{"compound": "InGaZnO4 (amorphous, quench rate = 3 K/ps)", "system": "O atom (bonded to 2 In, 1 Ga and 1 Zn at 1.85 to 2.51 Å), undefected host, quenched structure no. 3", "method": "HSE06 on r2SCAN geometries", "remark": "such values missed their lab check; a learned potential made the glass; the sign means little, as η is near 1", "quadrupole coupling C_Q of ¹⁷O [MHz]": 3.87}